Computed values

[ωB97M-V//r2SCAN+rVV10] a-Si3N4 with 4.3 NH2/nm² and 4.3 NH/nm², reaction [CH3O3S]* + Mo(CO)6 → [CH3O3S]Mo(CO)5* + CO at a full inhibitor layer of methanesulfonic acid (bound by MeSO3H + NH2* → CH3SO3* + NH3; 3.4 per nm²), 1.16 nm² cell (remark: not checked against measurements; its edge-sharing tetrahedra may be unusually reactive; one patch of a glass that a learned potential made; the slab has a lower form): transition-state energy (relative to the separated reactants) = 0.57 eV, activation barrier (from the adsorbed state) = 1.30 eV, reaction energy (from the separated reactants to the adsorbed products) = 0.31 eV, reaction energy (from the separated reactants to the separated products) = 0.32 eV
[r²SCAN] hexagonal carborundum (P63mc), single Shockley stacking fault (1SSF) (3,1) on the (0001) plane, 4H polytype, Zhdanov numbers counted towards the Si face, under 2% tensile biaxial strain in the plane (remark: not checked against measurements): fault energy = 14.0 mJ/m²
[PBE0-D3(BJ)//ωB97X-D3(BJ)] gas-phase ion-pair formation e⁻ + ZrF2(NMe2)2 → ZrF(NMe2)2⁺ + F⁻ + e⁻ (remark: not checked against measurements): thermochemical threshold energy at 0 K = 9.15 eV
[HSE06] diamond cubic elemental silicon (Fd-3m), Nb(Si) center, charge 0, spin 1/2, about D2d symmetry, nucleus: Si with 4 Si at 2.34 to 2.36 Å, 3.88 Å from the atom with the most spin, mean of 8 alike (remark: the isotropic part lacks core polarization): isotropic ²⁹Si hyperfine coupling a = -25.8 MHz, axial ²⁹Si hyperfine coupling b (A∥ = a + 2b) = -1.15 MHz
[DD-PBE0] O at an interstitial site in amorphous InGaZnO4 formed by cooling at 270 K/ps, at a site where it rests at charge 0 as a peroxide ion, with O bonded to Zn at 1.94 Å, Zn at 1.98 Å, and O bonded to Zn at 1.93 Å, In at 2.15 Å, Fermi level at the conduction band minimum, against ½O2 (remark: a learned potential made the glass; not checked against measurements, and a related check on crystals missed; a single hole may be bound too weakly; one site in one model): formation energy (charge -1) = -0.01 eV
[r2SCAN + Boltzmann transport with a constant mean free path] tetragonal LaNiAsO (P4/nmm), r2SCAN structure (remark: not checked against measurements): transverse orbital magnetoresistance Δρ/ρ (averaged over three axes, with field times mean free path at 100 T nm) = 0.43 %, transverse orbital magnetoresistance Δρ/ρ (averaged over three axes, with field times mean free path at 1000 T nm) = 29 %, longitudinal orbital magnetoresistance Δρ/ρ (averaged over three axes, with field times mean free path at 100 T nm) = 0.21 %, longitudinal orbital magnetoresistance Δρ/ρ (averaged over three axes, with field times mean free path at 1000 T nm) = 12 %
[GGA-PBEsol] perovskite-phase NdInO3, stress-free, space group Pnma, pseudocubic axes a ≤ b ≤ c: lattice constant a = 4.074 Å, lattice constant b = 4.079 Å, lattice constant c = 4.079 Å, volume per formula unit = 67.70 Å³
[optB88-vdW//rev-vdW-DF2] the reaction MoO(acac)* → MoO* + acac* on Mo(110), acac: acetylacetonate (remark: this method puts whole depositions too far uphill): reaction energy (each species adsorbed separately) = 0.51 eV
[rev-vdW-DF2] PH* on Si-terminated PtSi(011) (setting with b < a < c) (remark: this method missed its lab check): formation energy (against PH3(g) and H2(g)) = -0.60 eV
[r²SCAN] baddeleyite-type hafnium dioxide, Be(Hf) center, charge -2, Be relaxed off the site, like an interstitial beside a vacancy: displacement of Be from the lattice site = 1.01 Å
[GGA-PBEsol] rutile TiO2, (110) film at +1% biaxial strain, space group Imma, the ideal rutile cell's axes a ≤ b (remark: not checked against measurements): lattice constant a = 4.603 Å, lattice constant b = 4.603 Å, lattice constant c = 2.969 Å, volume per formula unit = 31.45 Å³, largest deviation of a cell angle from 90° = 0.9 degrees
[r2SCAN+rVV10] ferroelectric Pca2_1 Hf0.5Zr0.5O2(111) film sandwiched between Ru(0001) electrodes under short-circuit conditions, 6 cation planes thick, ordered alloy, at -1% biaxial strain, hcp Ru strained to fit the film, abrupt single-domain model, polarization counted from cubic fluorite (remark: not checked against measurements): out-of-plane electric field in the film (negative if it opposes the polarization) = 1.6 MV/cm
[optB88-vdW//rev-vdW-DF2] an adlayer of CN on Si/Ti-terminated Ti5Si3(0001), 1.44 nm² cell (remark: not checked against measurements; the surface itself rearranges; at best metastable in rev-vdW-DF2; its magnetic state may differ from rev-vdW-DF2's; the program warned about an electronic state): mean formation energy per adsorbate (9.7 per nm², against CH4(g), NH3(g) and H2(g)) = 1.89 eV
[r2SCAN+rVV10] CoCl2(10-14) slab, reaction Co* + 2 Cl* + 2 pyridine(g) → Co vacancy + CoCl2(py)2(g) (py = pyridine) at a top Co atom (originally bonded to 5 Cl), 1.49 nm² cell (remark: not checked against measurements): overall reaction energy per atom removed = 0.12 eV
[r2SCAN+rVV10] clean Ru(0001), band of the Ru-C stretch of CH bonded to two C and Ru (mixed with the Ru-N stretch of NH bonded to C and Ru; the lower in wavenumber of 2 such; one mode per cell) at the reacting site after the step aniline → NHPh* + H* (aniline dissociates at a bond to H), 1.0 nm² cell (remark: the product may have lower forms): mean length of the stretching bonds = 2.167 Å, Cartesian force constant between the bond's two atoms (along the bond) = 6.7 eV/Å², share of the named motion in the band = 44 %
[optB88-vdW on rev-vdW-DF2 geometries] bare α-Al2O3(0001), ordered monolayer of the thiol C6H5F9S (R-SH → RS* + H*, R = 1H,1H,2H,2H-perfluorohexyl, H* on a surface anion), 2.56 molecules per nm², 1 per cell (remark: not checked against measurements): reaction energy per molecule (from the uncoated surface and the gas, negative if favourable) = -2.61 eV
[LDA] antipolar orthorhombic (Pbca) Hf0.5Zr0.5O2 doped with 6.25 cat.% Gd, charge-compensated by oxygen vacancies on 1.56% of the O sites, clamped to the polar phase's (001) plane at 0% biaxial strain, in its own lowest orientation, one quasi-random Hf15Zr15Gd2O63 cell (remark: not checked against measurements): energy relative to the polar Pca21 film = -10.1 meV per formula unit
[ωB97X-D3(BJ)] gaseous CoCl(CO)2⁺, quartet, cation of: dicarbonylchlorocobalt: Co-Cl distance = 2.071 Å, Co-C distance (center to ligand) = 2.084 Å, C-Co-C angle = 116 degrees, C-Co-Cl angle = 117 degrees
[r2SCAN + one-dimensional multiphonon theory with HSE06 coupling] beta-gallia (C2/m), As(O) center, on the O site with 3 Ga neighbours at a mean 1.87 Å, net spin 0 μB at charge +1 and 1 μB at charge 0, in a metastable form at charge 0 (remark: one charge is never the lowest (negative U); the host also self-traps holes; such values missed their lab check badly, and real capture can be far faster): direct multiphonon capture cross-section at 300 K (hole capture at charge 0) = 2.7e-20 cm²
[HISS] vacant O site near the boundary between non-crystalline SiO2 and non-crystalline InGaZnO4, 0.3 Å into the amorphous SiO2 from interface 1, at a site bonded to 1 In + 1 Si + 1 Zn (remark: one site in one model; a metastable level in HSE06; the same calculation in HSE06 missed its lab check): transition level above valence band of amorphous InGaZnO4 (+1/0) = 3.02 eV
[PBEsol + non-self-consistent spin-orbit coupling on rescaled r2SCAN geometries] cubic wolfram (Im-3m), free-standing (110) slab, 0.67 nm thick,, 3 atomic layers, with 7 Cl atoms/nm² adsorbed in an ordered layer on the top face, 300 K, current along [1-1-1] (remark: not checked against measurements; the adsorbed atoms are so close that they probably repel and overlap): ballistic conductance per width = 8.29 G₀/nm, ballistic conductance per cross-sectional area = 0.960 ×10¹⁵ S/m², ratio to the bulk's ballistic conductance per area = 1.10, ratio to the bulk's conductivity (at the same constant relaxation time) = 0.630, ratio to the clean film's ballistic conductance (along the same crystal direction) = 0.702
[B3LYP-D4/C-PCM] first transition structure in the reaction where the H2PO4⁻ anion cleaves the Si–N bond of Si(NH2)2(OH)–NHSiH3 (a molecular model of silicon nitride) in water, 3 further explicit waters, etchant at 1 mol/L, associative path; at this point: Si-O forms and H transfer: Si-N distance (bond to the leaving group) = 1.715 Å, magnitude of the imaginary frequency = 50 cm-1, Si-O distance (forming bond) = 2.687 Å, angle between the forming bond and the bond to the leaving group = 79 degrees
[r2SCAN-D4//ωB97X-D3(BJ)] gas-phase dissociative ionization e⁻ + GeMe(OMe)2 → Ge(OMe)2 + CH3⁺ + 2 e⁻ (remark: not checked against measurements): thermochemical threshold energy at 0 K = 11.11 eV
[r²SCAN] tetragonal TiAlN2 (I41/amd), Co(Al) center, an ordered alloy: Bader charge of Co = 0.92 e, magnetic moment of Co = 2.01 μB, relaxation volume = 1.3 Å³, shortest Co-N distance = 2.10 Å
[r2SCAN+rVV10] a free-standing (111) film of 5 cation layers cut from monoclinic (P21/c) Hf0.5Zr0.5O2, Hf and Zr in alternate planes, with 1 × (3 O replaced by 2 N) on each face per 49 Å² cell (remark: the same calculation in HSE06 missed its lab check; the k-mesh can miss a band edge): ionisation energy (from the bulk band edge, face with the higher vacuum level) = 6.60 eV, ionisation energy (from the bulk band edge, face with the lower vacuum level) = 6.51 eV
[ωB97M-V/SMD//B3LYP-D4] the fifth transition state in the aqueous cleavage of the Si-N bond of Si(NH2)F2-NHSiH3 (a cluster model of silicon nitride) by HF with H3O⁺, 3 further explicit waters, etchant at 1 mol/L, its parts already together, associative path; at this point: Si-N breaks: Si-N Wiberg bond order (bond to the leaving group) = 0.04, intrinsic atomic orbital charge on the central Si = 2.01 e, intrinsic atomic orbital charge on the leaving N = -1.02 e
[scalar-relativistic ωB97M-V] Mn + Sr system (two neutral atoms in free space), lowest electronic state found, relative to the separate atoms (remark: not checked against measurements): interaction energy (0.25 Å apart) = 9805.1 eV, interaction energy (0.3 Å apart) = 6501.9 eV, interaction energy (0.35 Å apart) = 4349.3 eV, interaction energy (0.4 Å apart) = 2989.6 eV, interaction energy (0.45 Å apart) = 2139.3 eV, interaction energy (0.5 Å apart) = 1573.4 eV
[r2SCAN+rVV10] non-crystalline HfSiO4, reaction Hf-O + H2 → Hf-H + H-O of one molecule with one Hf-O bond, at one 2.24 Å bond picked as typical, with the attacked Hf bonded to 6 O, and the leaving O to 1 Si and 2 Hf at angles of 104° and 127° to the bond, in the product (remark: a learned potential made the glass; other bonds change too; the attacked bond doesn't fully break): Bader charge of the attacked Hf = 2.59 e, Bader charge of the leaving O = -1.48 e, Bader charge of the molecule's attacking H = -0.55 e, Bader charge of the transferred H = 0.70 e
[r2SCAN+rVV10] substrate-free MoS2 monolayer with sulfur vacancies on 1/16 of its top-face S sites and adsorbed SiH2Cl2, coverage 0.72 per nm², intact: shortest nonbonded distance from adsorbate Si to surface S = 3.67 Å, largest change in Si-Cl bond length on adsorption = 0.006 Å, largest change in Si-H bond length on adsorption = -0.001 Å
[r2SCAN+rVV10] amorphous SiO2 with 4.1 OH per nm², band of the rock of CH3 bonded to N (the 3rd highest in wavenumber of 3 such; 4 modes per cell) at the reacting site before the step O-H* + O-Hf(C5H5)(NMe2)2* → (O)2Hf(C5H5)(NMe2)* + HNMe2 (earlier: HfCp(NMe2)3 binds at O-H and loses NMe2 as HNMe2), 1.5 nm² cell (remark: such values missed their lab check in r2SCAN+rVV10; one small patch, and a learned potential made the glass): harmonic wavenumber (intensity-weighted mean) = 1072 cm-1, harmonic wavenumber with D in place of H = 832 cm-1
[ωB97M-V without VV10//ωB97X-D3(BJ)] gaseous RuO3F2, name: difluorotrioxoruthenium (remark: spin-contaminated): dipole moment = 0.48 D
[RPBE + a wind-force scattering model] trigonal Ni2Al3 (P-3m1), single Ni self-diffusion hop by the vacancy mechanism, 2.72 Å jump with fractional vector 0.33, 0.67, -0.29 (remark: the same calculation in r2SCAN missed its lab check; its sign is often wrong in transition metals): electron-wind coefficient K, the wind's effective charge times the resistivity (negative if pushed along the electron flow) (current along the jump) = -344 μΩ cm